{"compound": "SnPdLu", "space_group": "P-62m, No. 189", "method": "r2SCAN", "width of the photon-energy range with hyperbolic dispersion [eV]": 0.00, "mean imaginary dielectric constant ε₂ due to interband transitions at wavelengths of 800 to 2500 nm": 23}
{"compound": "GaInAgMg", "space_group": "R3m, No. 160", "method": "r2SCAN", "width of the photon-energy range with hyperbolic dispersion [eV]": 0.00, "mean imaginary dielectric constant ε₂ due to interband transitions at wavelengths of 800 to 2500 nm": 32}
{"compound": "AgTe2Se", "space_group": "I4mm, No. 107", "method": "r2SCAN+rVV10", "width of the photon-energy range with hyperbolic dispersion [eV]": 0.96, "mean imaginary dielectric constant ε₂ due to interband transitions at wavelengths of 800 to 2500 nm": 35}
{"compound": "La2MgPd3Si4", "space_group": "P-4m2", "method": "r2SCAN", "width of the photon-energy range with hyperbolic dispersion [eV]": 0.00, "mean imaginary dielectric constant ε₂ due to interband transitions at wavelengths of 800 to 2500 nm": 24}
{"compound": "ordered Mg0.8Zn0.2In", "space_group": "P4/mmm, No. 123", "method": "r2SCAN", "width of the photon-energy range with hyperbolic dispersion [eV]": 0.00, "mean imaginary dielectric constant ε₂ due to interband transitions at wavelengths of 800 to 2500 nm": 43}
{"compound": "Mg2Au2Zn", "space_group": "P4/mbm", "method": "r2SCAN", "width of the photon-energy range with hyperbolic dispersion [eV]": 0.00, "mean imaginary dielectric constant ε₂ due to interband transitions at wavelengths of 800 to 2500 nm": 46}
{"compound": "InAu4La2Ge3", "space_group": "P-4m2, No. 115", "method": "r2SCAN", "width of the photon-energy range with hyperbolic dispersion [eV]": 0.00, "mean imaginary dielectric constant ε₂ due to interband transitions at wavelengths of 800 to 2500 nm": 27}
{"compound": "AlFeCu2", "space_group": "P4/mmm, No. 123", "method": "r2SCAN", "width of the photon-energy range with hyperbolic dispersion [eV]": 0.00, "mean imaginary dielectric constant ε₂ due to interband transitions at wavelengths of 800 to 2500 nm": 37}